Calculated properties

crystal, space group, functional, mean electron effective mass [m_e]
Zn2Cd2SeS3, C2, hybrid DFT (HSE06), 0.17